Y3CuAg2 [P4/mmm]; r2SCAN+D3(BJ); cell volume per atom: 22.3 Å3/atom
Ti3Nb2Ru5(110) slab [P4/mmm, #123], 4.3 Å thick layer; DFT (PBEsol); vacuum work function: 4.41 eV
Ta5VCN5 [P3m1, #156], neutral vacant C site, supercell of 48 atoms; OFR2; electronic density of states near the Fermi level (within about 0.4 eV): 0.243 states/eV per atom
LaIr2Al3 [Cmcm, #63], neutral Al on the Ir site, supercell of 24 atoms; DFT (PBEsol); electronic density of states near the Fermi level (within about 0.4 eV): 0.462 states/eV per atom
WMoSeTe3 [P3m1, #156], substitutional Sb impurity at the W site (next to 6 Se), 12.5% Sb doping; B1WC (remark: doubtful: the moment doesn't fit the electron count, so bands are partly filled on this k-mesh); theoretical width of the largest electronic gap close to E_F: 0.282 eV; theoretical HOMO-LUMO energy gap ΔE_HL: 0.000 eV; net spin magnetisation per cell: 0.500 μB; highest spin magnetic moment among all atomic sites: 0.098 μB
Zr6InC [R-3], N substituting for C, 1 in 4; r2SCAN+SOC; electronic density of states near the Fermi level (within about 0.4 eV): 0.883 states/eV per atom
ordered Ca3Ga0.5Al0.5 [I4/mmm, #139]; DFT (PBEsol); compression modulus: 25 GPa
Sc4Ga3Si [Pmm2, #25], neutral vacant Sc site (next to 3 Ga and 4 Si), relative to the pure elements, supercell of 32 atoms; HSE06 hybrid DFT (remark: doubtful: it includes the strain energy of another functional's geometry); formation energy: 3.56 eV
W6Mo [Fmmm, #69]; mBEEF (remark: doubtful: it includes the strain energy of another functional's geometry); ΔE_f: 0.01 eV/atom
Hf4CuZn [P4/mcc, #124]; BLYP; electronic density of states near the Fermi level (within about 0.4 eV): 1.148 states/eV per atom
infinite-layer CaCuO2, substitutional Se impurity at the O site, 1 out of 16; DFT (PBEsol); substitution energy: 4.20 eV
La8AsP2NS3 [C2/m, #12]; PET-OMat-S (machine-learned potential); cell volume per atom: 27.6 Å3/atom